Relaxed structures from a DFT study of the aqueous equilibrium [Cd(C6H6O7)(H2O)3] + 2 H2O ⇌ [Cd(C6H5O7)(H2O)5]⁻ + H⁺; ligand, in any protonation state: citrate

They can include metastable forms and fragments. Learned potentials proposed many of the starting structures.

A dissolved species (6 C, 1 Cd, 16 H and 12 O atoms, singlet), relaxed in B3LYP-D4 in a continuum of water:
35
pbc="F F F"
Cd 1.638 -1.253 -0.951
O -2.498 2.697 0.861
C -1.84 1.423 0.671
C -2.33 0.526 1.81
C -2.042 1.011 3.215
O -2.153 2.321 3.437
O -1.789 0.26 4.144
C -2.241 0.865 -0.706
C -1.326 -0.211 -1.278
O -0.541 -0.807 -0.474
O -1.387 -0.446 -2.512
C -0.3 1.67 0.732
O 0.341 1.235 1.721
O 0.184 2.327 -0.231
H -3.428 0.444 1.73
H -1.915 -0.482 1.701
H -2.266 1.693 -1.428
H -3.264 0.46 -0.654
O 2.044 0.969 -1.589
O 2.261 -0.566 1.19
O 3.837 -1.729 -1.633
O 0.813 -1.83 -3.071
O 1.432 -3.465 -0.154
H -2.092 3.357 0.274
H -2.341 2.785 2.579
H 1.424 1.547 -1.064
H 2.937 1.246 -1.333
H 1.601 0.136 1.447
H 2.153 -1.275 1.843
H 4.468 -1.619 -0.903
H 3.933 -2.655 -1.91
H 1.305 -1.392 -3.783
H -0.066 -1.351 -3.008
H 2.27 -3.815 0.19
H 1.178 -4.077 -0.864

A dissolved species (6 C, 1 Cd, 18 H and 13 O atoms, singlet), relaxed in B3LYP-D4 in a continuum of water:
38
pbc="F F F"
Cd -0.343 0.327 1.909
O 0.519 -1.688 -4.122
C 0.093 -1.107 -2.881
C 0.627 -2.085 -1.823
C 0.175 -1.89 -0.385
O -0.48 -0.844 -0.103
O 0.497 -2.783 0.444
C 0.738 0.3 -2.817
C 0.385 1.272 -1.698
O 1.284 1.67 -0.919
O -0.815 1.709 -1.66
C -1.469 -1.163 -2.894
O -2.17 -0.068 -2.742
O -2.02 -2.236 -3.104
H 1.727 -2.033 -1.832
H 0.358 -3.106 -2.129
H 1.823 0.143 -2.821
H 0.471 0.819 -3.754
O -2.076 0.607 3.542
O 2.025 0.017 1.206
O -2.17 1.302 0.67
O 0.369 2.574 1.457
O 0.823 0.767 4.03
O -0.269 -1.862 2.785
H 0.283 -1.094 -4.853
H -1.626 0.74 -2.364
H -1.659 0.859 4.382
H -2.681 1.336 3.33
H 2.612 0.538 1.774
H 1.982 0.517 0.363
H -2.436 2.142 1.074
H -1.725 1.552 -0.177
H 0.717 2.424 0.537
H 1.15 2.792 1.988
H 1.199 1.662 4.058
H 1.588 0.177 4.125
H 0.057 -2.335 1.96
H 0.437 -1.951 3.444

A dissolved species (6 C, 1 Cd, 14 H and 11 O atoms, singlet), relaxed in B3LYP-D4 in a continuum of water:
32
pbc="F F F"
Cd 0.388 -2.153 -0.051
O 0.937 2.574 0.429
C -0.442 2.47 0.101
C -1.216 1.617 1.156
C -0.455 0.355 1.554
O 0.689 0.532 2.074
O -0.965 -0.779 1.331
C -0.632 1.979 -1.355
C -0.519 0.469 -1.544
O 0.539 -0.102 -1.127
O -1.486 -0.129 -2.083
C -1.026 3.9 0.192
O -2.166 4.186 -0.119
O -0.184 4.804 0.669
H -1.341 2.217 2.07
H -2.208 1.369 0.761
H -1.619 2.297 -1.712
H 0.134 2.474 -1.973
O 1.875 -3.28 -1.486
O -1.423 -2.67 -1.413
O 2.113 -1.614 1.423
O -0.041 -4.081 1.201
H 1.134 1.913 1.139
H 0.668 4.33 0.835
H 2.643 -3.643 -1.013
H 2.251 -2.675 -2.146
H -1.155 -3.259 -2.136
H -1.525 -1.757 -1.821
H 2.912 -1.336 0.947
H 1.717 -0.778 1.799
H -0.346 -4.819 0.648
H 0.752 -4.415 1.653

A dissolved species (6 C, 1 Cd, 12 H and 10 O atoms, singlet), relaxed in B3LYP-D4 in a continuum of water:
29
pbc="F F F"
Cd 1.352 -1.424 -0.044
O -0.19 0.014 1.044
C -0.678 0.977 0.099
C -1.743 0.356 -0.825
C -1.413 -0.865 -1.698
O -0.348 -1.544 -1.519
O -2.267 -1.156 -2.564
C -1.291 2.129 0.94
C -2.166 3.173 0.259
O -1.716 3.737 -0.843
O -3.238 3.516 0.742
C 0.556 1.46 -0.718
O 1.602 0.761 -0.722
O 0.433 2.536 -1.36
H -2.129 1.13 -1.502
H -2.595 0.056 -0.189
H -0.475 2.67 1.446
H -1.911 1.665 1.718
O 0.776 -3.505 0.843
O 2.962 -2.325 -1.454
O 2.889 -1.195 1.701
H -0.939 -0.432 1.474
H -0.821 3.308 -1.122
H -0.128 -3.757 0.593
H 0.781 -3.51 1.815
H 3.787 -1.811 -1.454
H 3.225 -3.222 -1.187
H 3.166 -2.047 2.078
H 2.518 -0.696 2.447

A dissolved species (6 C, 1 Cd, 16 H and 12 O atoms, singlet), relaxed in B3LYP-D4 in a continuum of water:
35
pbc="F F F"
Cd 1.694 -1.245 -0.948
O -2.522 2.643 0.824
C -1.838 1.381 0.648
C -2.301 0.49 1.803
C -2.017 1.003 3.198
O -2.159 2.313 3.402
O -1.74 0.273 4.136
C -2.234 0.795 -0.719
C -1.29 -0.258 -1.287
O -0.495 -0.835 -0.479
O -1.34 -0.493 -2.522
C -0.303 1.662 0.697
O 0.35 1.264 1.694
O 0.165 2.305 -0.282
H -3.397 0.382 1.73
H -1.863 -0.509 1.706
H -2.293 1.613 -1.45
H -3.243 0.357 -0.652
O 2.101 0.982 -1.563
O 2.258 -0.567 1.213
O 3.899 -1.714 -1.613
O 0.902 -1.804 -3.086
O 1.603 -3.485 -0.199
H -2.138 3.304 0.223
H -2.361 2.76 2.538
H 1.45 1.55 -1.066
H 2.978 1.272 -1.268
H 1.599 0.139 1.454
H 2.128 -1.278 1.86
H 4.546 -1.215 -1.089
H 4.127 -2.647 -1.468
H 1.388 -1.34 -3.786
H 0.01 -1.352 -3.022
H 1.54 -4.105 -0.945
H 0.797 -3.64 0.32

A dissolved species (6 C, 1 Cd, 16 H and 12 O atoms, singlet), relaxed in B3LYP-D4 in a continuum of water:
35
pbc="F F F"
Cd 1.647 -1.255 -0.95
O -2.499 2.687 0.863
C -1.835 1.415 0.676
C -2.311 0.522 1.825
C -2.017 1.02 3.224
O -2.135 2.331 3.437
O -1.752 0.278 4.156
C -2.243 0.846 -0.695
C -1.321 -0.222 -1.271
O -0.533 -0.816 -0.469
O -1.382 -0.453 -2.506
C -0.297 1.671 0.724
O 0.354 1.249 1.712
O 0.178 2.321 -0.248
H -3.409 0.433 1.753
H -1.89 -0.483 1.719
H -2.286 1.67 -1.421
H -3.261 0.428 -0.631
O 2.053 0.968 -1.59
O 2.269 -0.56 1.189
O 3.857 -1.733 -1.588
O 0.838 -1.798 -3.086
O 1.418 -3.471 -0.169
H -2.102 3.345 0.268
H -2.332 2.787 2.577
H 1.428 1.545 -1.071
H 2.944 1.247 -1.326
H 1.613 0.144 1.443
H 2.157 -1.267 1.844
H 4.479 -1.57 -0.86
H 3.981 -2.669 -1.818
H 1.327 -1.336 -3.785
H -0.047 -1.333 -3.016
H 2.262 -3.951 -0.15
H 0.848 -3.992 -0.758

A dissolved species with 12 outer waters (6 C, 1 Cd, 36 H and 22 O atoms, singlet), relaxed in B3LYP-D4 in a continuum of water:
65
pbc="F F F"
Cd 0.785 -0.74 -0.826
O -0.767 0.358 0.611
C -1.392 1.444 -0.07
C -2.54 0.936 -0.966
C -2.281 -0.224 -1.932
O -1.123 -0.708 -2.105
O -3.299 -0.653 -2.539
C -1.941 2.389 1.034
C -2.946 3.466 0.66
O -2.686 4.238 -0.368
O -3.961 3.642 1.332
C -0.309 2.153 -0.928
O 0.769 1.55 -1.183
O -0.572 3.308 -1.352
H -2.929 1.768 -1.571
H -3.37 0.622 -0.314
H -1.091 2.894 1.524
H -2.426 1.756 1.787
O 0.364 -2.797 0.156
O 2.074 -1.652 -2.477
O 2.623 -0.378 0.597
H -1.454 -0.282 0.975
H -1.815 3.929 -0.831
H -0.573 -3.1 0.04
H 0.528 -2.708 1.133
H 2.832 -1.038 -2.695
H 2.456 -2.474 -2.097
H 3.034 -1.235 0.877
H 2.203 -0.014 1.419
O -2.223 -3.523 -0.129
H -2.466 -4.39 0.227
H -2.579 -3.496 -1.06
O -2.514 -1.366 1.548
H -2.476 -2.16 0.961
H -2.228 -1.681 2.419
O 3.602 -2.792 1.387
H 4.542 -2.906 1.592
H 3.423 -3.326 0.577
O 3.948 0.168 -3.067
H 4.306 0.456 -2.194
H 3.332 0.898 -3.318
O 2.061 2.132 -3.533
H 2.418 3.033 -3.511
H 1.59 2.023 -2.672
O -5.656 5.754 0.644
H -6.38 5.71 1.286
H -5.062 5.008 0.887
O 1.12 -2.448 2.733
H 1.081 -1.472 2.845
H 2.048 -2.625 2.477
O 4.672 1.037 -0.541
H 5.496 0.685 -0.171
H 3.951 0.558 -0.063
O 1.06 0.362 2.662
H 1.143 1.145 3.256
H 0.327 0.553 2.036
O -3.106 -3.337 -2.674
H -4.002 -3.687 -2.793
H -3.201 -2.349 -2.735
O 2.611 -3.889 -0.913
H 1.708 -3.702 -0.557
H 2.613 -4.82 -1.179
O 1.284 2.587 4.276
H 2.149 3.016 4.181
H 1.21 2.396 5.224

A dissolved species with 12 outer waters (6 C, 1 Cd, 40 H and 24 O atoms, singlet), relaxed in B3LYP-D4 in a continuum of water:
71
pbc="F F F"
Cd 1.159 -1.21 -1.153
O -3.217 2.935 -0.819
C -2.461 1.71 -0.745
C -2.951 0.993 0.515
C -2.807 1.756 1.807
O -3.066 3.053 1.789
O -2.537 1.204 2.872
C -2.717 0.864 -2.003
C -1.713 -0.26 -2.229
O -1.066 -0.67 -1.205
O -1.572 -0.728 -3.381
C -0.947 2.078 -0.645
O -0.394 2.042 0.486
O -0.374 2.426 -1.715
H -4.03 0.796 0.396
H -2.446 0.032 0.621
H -2.707 1.513 -2.889
H -3.724 0.419 -1.944
O 1.759 0.809 -2.207
O 1.384 -0.02 0.874
O 3.401 -1.882 -1.167
O 0.73 -2.177 -3.246
O 0.681 -3.083 0.253
H -2.894 3.495 -1.569
H -3.222 3.336 0.844
H 1.009 1.442 -2.085
H 2.537 1.253 -1.769
H 0.776 0.753 0.817
H 1.075 -0.588 1.625
H 3.819 -1.378 -0.426
H 3.392 -2.839 -0.908
H 1.347 -1.694 -3.851
H -0.156 -1.757 -3.41
H -0.308 -3.162 0.241
H 0.855 -2.775 1.173
O 1.914 3.558 0.526
H 2.139 3.67 1.462
H 1.09 3.011 0.524
O 4.765 -1.575 -3.544
H 4.349 -1.677 -2.654
H 5.479 -0.932 -3.416
O 0.658 -1.841 2.715
H -0.316 -1.761 2.908
H 1.11 -1.918 3.568
O -1.999 -1.549 2.916
H -2.172 -0.582 2.852
H -2.479 -1.824 3.735
O -3.448 -1.979 5.22
H -3.654 -1.018 5.326
H -2.906 -2.208 5.99
O 2.435 -0.48 -4.587
H 2.206 0.126 -3.848
H 3.315 -0.839 -4.326
O 3.756 2.095 -0.925
H 3.155 2.654 -0.375
H 4.067 1.397 -0.311
O -4.004 0.728 5.22
H -3.477 1.037 4.454
H -3.678 1.241 5.974
O -2.023 -2.756 0.368
H -2.095 -2.373 1.272
H -1.846 -1.98 -0.207
O 2.9 -4.476 -0.59
H 2.031 -4.182 -0.233
H 3.348 -4.911 0.151
O 4.102 -0.107 0.762
H 3.146 -0.001 0.988
H 4.572 -0.226 1.601
O -2.039 4.224 -2.961
H -1.73 5.129 -2.798
H -1.285 3.644 -2.705

A dissolved species with 12 outer waters (6 C, 1 Cd, 42 H and 25 O atoms, singlet), relaxed in B3LYP-D4 in a continuum of water:
74
pbc="F F F"
Cd -0.055 -0.897 -1.133
O -4.146 2.658 1.107
C -3.45 1.427 0.804
C -3.79 0.469 1.952
C -3.33 0.908 3.318
O -3.535 2.173 3.656
O -2.854 0.132 4.144
C -3.949 0.868 -0.531
C -3.21 -0.371 -1.028
O -2.2 -0.754 -0.358
O -3.615 -0.928 -2.079
C -1.926 1.763 0.768
O -1.243 1.449 1.782
O -1.479 2.373 -0.236
H -4.889 0.376 2.001
H -3.376 -0.521 1.75
H -3.836 1.641 -1.307
H -5.025 0.647 -0.458
O 1.084 1.207 -0.566
O 0.18 -0.81 1.371
O 1.731 -1.091 -2.675
O -1.337 -2.189 -2.859
O 0.719 -3.036 -0.485
H -3.858 3.357 0.496
H -3.862 2.675 2.866
H 0.338 1.79 -0.305
H 1.651 1.065 0.229
H -0.276 0.046 1.554
H -0.348 -1.453 1.899
H 2.18 -0.21 -2.761
H 2.399 -1.706 -2.285
H -1.004 -1.868 -3.724
H -2.234 -1.791 -2.707
H 0.299 -3.731 -1.047
H 1.681 -3.068 -0.689
O -1.001 0.852 -2.566
H -0.403 1.239 -3.246
H -1.212 1.561 -1.927
O -1.549 -2.179 3.055
H -2.014 -1.419 3.469
H -1.14 -2.653 3.794
O 0.681 1.573 -4.66
H 1.512 1.574 -4.14
H 0.581 0.646 -4.963
O -0.734 -4.712 -2.104
H -0.254 -5.174 -2.807
H -1.044 -3.865 -2.511
O 4.651 -0.794 0.16
H 3.945 -0.389 0.736
H 5.365 -1.059 0.76
O 3.366 -2.728 -1.245
H 3.91 -2.094 -0.709
H 3.978 -3.391 -1.595
O 0.262 -1.224 -4.953
H 0.574 -1.798 -5.668
H 0.919 -1.32 -4.221
O 2.636 0.326 1.508
H 2.72 0.911 2.304
H 1.848 -0.246 1.663
O 2.755 1.979 3.667
H 1.81 2.289 3.721
H 3.274 2.777 3.486
O -1.053 1.351 5.896
H -1.732 0.872 5.371
H -0.471 0.659 6.244
O 0.156 2.72 3.782
H -0.244 2.261 4.557
H -0.307 2.332 3.006
O 2.717 1.434 -2.739
H 2.174 1.553 -1.925
H 3.654 1.368 -2.434
O 5.263 1.092 -1.76
H 5.858 0.679 -2.404
H 5.112 0.4 -1.07
